Within r2SCAN on HSE06 geometries, interstitial Co in alpha-Al2O3 (space group R-3c) (charge +2, spin 3/2, about Ci symmetry, nucleus: Al with 6 O at 1.82 to 1.99 Å and 1 Co at 2.25 Å, 2.25 Å from the atom with the most spin, mean of 2 alike) (remark: the isotropic part lacks core polarization) is found to have a ²⁷Al isotropic hyperfine coupling constant of -6.45 MHz and an axial part b of the aluminum-27 hyperfine interaction (A∥ = A_iso + 2b) of 1.10 MHz.
Within HSE06, a Ti_Al-Y_Al pair in 2H-AlN (charge 0, spin 1/2, about Cs symmetry, nucleus: Al with 4 N at 1.87 to 1.91 Å, 2.95 Å from the atom with the most spin, mean of 2 alike) (remark: the isotropic part lacks core polarization) is found to have a ²⁷Al isotropic hyperfine coupling constant of 2.80 MHz and an axial part b of the aluminum-27 hyperfine interaction (A∥ = A_iso + 2b) of 0.59 MHz.